Calculated properties

crystal; space group; system; theory; remark; result
bare 4H-SiC(11-20); -; C atom (bonded to 3 H and O) of intact adsorbed MeOH, coverage 0.93 per nm²; r2SCAN ΔSCF on r2SCAN+rVV10 geometries; "not checked against measurements; at best metastable, as a reacted form is lower"; initial-state part of the C 1s shift (relative to C bonded to 3 H and O in gaseous MeOH) 1.61 eV
MoO₂Cl₂* + SiCl₃* → MoO₂Cl* + SiCl₄* step on the (110) surface of Mo₅Si₃ with Si termination; -; -; r2SCAN+rVV10//rev-vdW-DF2; the same calculation in rev-vdW-DF2 missed its lab check; E_a relative to separately adsorbed reactants 1.10 eV
hydroxylated (001) surface of anatase TiO₂, bearing 4.7 terminal OH groups per square nanometre; -; reaction O-H* + Ti(OMe)4 → O-Ti(OMe)3* + MeOH (first ligand exchange), surface supercell of 1.28 nm²; r2SCAN+rVV10; "this method missed its lab check on barriers; a higher saddle may lie on the way"; "activation energy from the adsorbed state 0.88 eV; transition-state energy relative to the separated reactants -1.46 eV; E_a,rev (from adsorbed products) 0.10 eV; max(E_j − E_i) over all states i and later states j of the reaction path, including the desorbed state 1.21 eV"
isolated F adatom on Mo(211); -; -; r2SCAN+rVV10; the slab's magnetism may be an artefact; "minimum adatom–Mo distance in the ground-state adsorption geometry 2.09 Å; vertical distance above the outermost atom of the clean surface, at the minimum-energy site 1.64 Å; Bader charge at the most stable site -0.73 e; magnitude of the adatom's Hirshfeld magnetic moment (spin only) at the lowest-energy site 0.00 Bohr magnetons"
Si(100)-(2×1):Cl with Cl–Si–Si–Cl dimers; -; "C atom (in CH2O; bonded to 2 H and O, and to Si of the surface) of reacted HCHO (inserted into a surface Si-Si bond), surface concentration Γ = 0.85 nm⁻²"; PBEsol ΔSCF on r2SCAN+rVV10 geometries; "not checked against measurements; other products may be lower"; C 1s core-electron binding energy shift (ΔCEBE) relative to C attached to 2 H and O in an isolated HCHO molecule -3.72 eV
missing O atom with S added, near the boundary of amorphous SiO₂ on amorphous InGaZnO₄; -; in the amorphous InGaZnO₄, 6.4 Å away from interface 1; r2SCAN; "one site in one model; a nearby site is lower; a lower state of another sort isn't counted; a lower structure may be missing; includes a wider rearrangement of the stack; not checked against measurements"; E_b(S) at constant q = +2 (vs. free S atom, E_b > 0 means bound) 3.04 eV
titanium monocarbide; Fm3̄m; vacancy-assisted K migration, on the Ti sublattice, in a pair with one Ti vacancy; optB86b-vdW on r2SCAN geometries; "the same calculation in r2SCAN missed its lab check; an upper bound; a lower path may be missing"; activation energy for diffusion with a frozen-in vacancy concentration 0.72 eV
amorphous multicomponent oxide with In, Ga and Zn cations in a mole ratio of 10:1:1; -; "Zn atom (bonded to 3 O; to 4 O without the defect; 2.61 Å from the defect) at an O vacancy (charge 0; the missing O was bonded to 3 In and 1 Zn; nearest metals In at 2.1 Å, In at 2.1 Å, Zn at 2.6 Å, In at 2.9 Å and Zn at 3.7 Å)"; r2SCAN; "not checked against measurements; a learned potential made the glass; with the core hole its sign may differ"; "Zn 1s XPS binding energy shift (initial-state approximation) referenced to the mean of all Zn sites in the defect-free film 0.79 eV; initial-state Zn 1s core-level binding energy shift relative to the same atom in the defect-free structure 0.86 eV"
quartz (silicon dioxide); P3₂21; complex of a C-on-Si substitution and a C-on-Si substitution, ground-state configuration in each charge state; HSE06; not checked against measurements; "relaxation volume in charge state +1 with the Fermi level at the valence band maximum -25.8 Å3; V_rel (q = +1, E_F = CBM) -8.9 Å3"
monoclinic zirconium oxide; -; complex of a Ti-on-Zr substitution and a Ge-on-Zr substitution, charge -2, atom: O with 1 Ti at 1.85 Å, 1 Ge at 2.02 Å and 1 Zr at 2.18 Å, 1.9 Å from the defect; HSE06 ΔSCF on r2SCAN geometries; such values missed their lab check; "O 1s binding energy shift with respect to the corresponding site in the pristine bulk -0.37 eV; O 1s binding energy minus its site-averaged value in the defect-free lattice -0.62 eV"
beta-Ga2O3; C2/m; N on O's site next to S on O's site, charge 0, spin 1/2, on the O site with 3 Ga at a mean 1.91 Å and the O site with 3 Ga at a mean 1.87 Å, about C1 symmetry, nucleus: S with 3 Ga at 2.19 to 2.28 Å, part of the defect, 3.21 Å from the atom with the most spin; DD-PBE0 on HSE06 geometries; "this charge is never the stable one; the sign means little, as η is near 1"; e²Qq/h of ³³S 7.70 MHz
heavily doped InGaZnO₄ (R3m) in which 1.4×10²¹ boron atoms per cm³ replace 11.1% of the indium atoms; -; Ga/Zn layer-ordered crystal, periodic neutral dopants on C_s sites, pristine r2SCAN cell, no SOC; HSE06 on r2SCAN geometries; not checked against measurements; calculated undoped host band gap 2.995 eV
silicon (space group Fd-3m) substitutionally doped with beryllium to 3.9×10²⁰ atoms/cm³ (0.781 atomic percent); -; without spin-orbit coupling, periodic arrangement of neutral dopant atoms, undoped bulk r2SCAN cell dimensions; TASK on r2SCAN geometries; the same calculation in HSE06 missed its lab check; "rigid-band m*_opt of the dopant-free host at matched hole concentration 0.332 m_e; unscreened plasma energy of the undoped host in the rigid-band approximation at the same hole concentration 1.79 eV"
scission of surface-bound Zn(C₂H₅)Cl into surface-bound ZnCl and C₂H₅ on Ir(111); -; -; RPBE//rev-vdW-DF2; "this method puts whole depositions too far uphill; a bond is so stretched that an adsorbate may be little more than its pieces"; surface reaction energy ΔE, each adsorbate in its own cell -0.62 eV
near-interface N_O plus H in an a-HfO₂/a-InGa₃Zn₂O₈ stack; -; in the amorphous InGa₃Zn₂O₈, 2.3 Å away from interface 1; HSE06; "one site in one model; includes a wider rearrangement of the stack; its depth differs with its charge; the passivant doesn't stay bonded at the defect; not checked against measurements"; "H dissociation energy to interstitial H 4.9 Å into a-InGa₃Zn₂O₈, E_F at the VBM of a-InGa₃Zn₂O₈ -0.62 eV; E_b(H) referenced to H interstitial 4.9 Å inside a-InGa₃Zn₂O₈, bound > 0, E_F = midgap of a-InGa₃Zn₂O₈ -0.52 eV"
nickel disilicide; Fm3̄m; Ge on Si's site near Si on Ni's site; r2SCAN; the real crystal may never be dilute in its defects; "defect relaxation volume (192-site supercell) 13.7 Å3; shortest defect–Ni distance 2.39 Å; net atomic charge of the Ge defect atom from Bader analysis 0.08 e"
a 6-atom Nb cluster on bare monoclinic HfO2(-111); -; unreacted with the surface; rev-vdW-DF2; "the same calculation in r2SCAN+rVV10 missed its lab check; the flat form isn't level"; relative energy of the upright or heaped isomer with respect to the flat-lying isomer -0.98 eV
amorphous Ga-Zn oxide (Ga:Zn = 1:2); -; "O atom (of a hydroxyl; neighbours Ga at 1.83 Å (which has 4 O), Zn at 1.98 Å (4 O); H at 1.002 Å; 1.0 Å from the defect) at an O vacancy holding two H (charge +2; as one H on metal and a hydroxyl; the missing O was bonded to 2 Ga and 1 Zn; nearest metals Ga at 1.9 Å, Ga at 1.9 Å, Ga at 2.9 Å, Zn at 3.0 Å and Zn at 3.3 Å)"; r2SCAN ΔSCF; "a learned potential made the glass; without the cell's charged background, about 0.2 eV higher per unit of positive charge"; O 1s XPS binding energy shift vs. the mean over O atoms in the defect-free film 1.14 eV
zinc-blende gallium(III) arsenide; -; complex of a S-on-As substitution and a Ga-on-As antisite defect, charge +1, spin 1, about Cs symmetry, nucleus: As with 4 Ga at 2.45 to 2.47 Å, 4.01 Å from the atom with the most spin, mean of 2 alike; PBEsol on HSE06 geometries; the ground state is unsure; "⁷⁵As NQCC 14.3 MHz; net spin within the atom's Voronoi cell 0.061 electrons"
zirconium mononitride; Fm3̄m; O interstitial defect, P_O₂ = 1 bar, solid solution only, compounds not considered; r2SCAN+rVV10 on rescaled r2SCAN geometries; "not checked against measurements; beyond the dilute limit, so only a formal value"; "log₁₀ solubility of O (O/host atomic ratio) at 100 °C 6.5; log₁₀ solubility of O (O/host atomic ratio) at 400 °C 1.3; log₁₀ solubility of O (O/host atomic ratio) at 800 °C -1.0"
a-InGaO (In:Ga = 1:1); -; O atom (bonded to 1 In and 2 Ga at 1.85 to 2.29 Å), defect-free, melt-quenched sample 5; r2SCAN; "such values missed their lab check; a learned potential made the glass"; "NQCC C_Q for ¹⁷O 5.64 MHz; asymmetry η_Q of the quadrupole coupling tensor 0.29"
gaseous Ru(CO)3(NMe3); -; name: tricarbonyl(trimethylamine)ruthenium; G0W0@ωB97X-D3(BJ)//ωB97X-D3(BJ); not checked against measurements; "BE of occupied level 13 (levels counted from the highest, degeneracies grouped) 17.4 eV; BE of occupied level 14 (levels counted from the highest, degeneracies grouped) 18.0 eV; BE of occupied level 15 (levels counted from the highest, degeneracies grouped) 18.3 eV; BE of occupied level 16 (levels counted from the highest, degeneracies grouped) 20.9 eV; BE of occupied level 17 (levels counted from the highest, degeneracies grouped) 23.9 eV; BE of occupied level 18 (levels counted from the highest, degeneracies grouped) 29.8 eV"
isolated Ta adatom on V(110); -; -; RPBE; "the same calculation in r2SCAN+rVV10 missed its lab check on metal adatoms; the program warned about an electronic state; the slab's magnetism may be an artefact"; adsorption energy referenced to the isolated gas-phase atom (negative if bound) -6.053 eV
cubic yttrium(III) oxide; Ia3̄; Si-on-Y substitution, charge 0, spin 1/2, on the Y site with 6 O at a mean 2.28 Å, about C1 symmetry, nucleus: Y with 6 O at 2.20 to 2.65 Å, with the most spin; r2SCAN on HSE06 geometries; this charge is never the stable one; net spin within the atom's Voronoi cell 0.233 electrons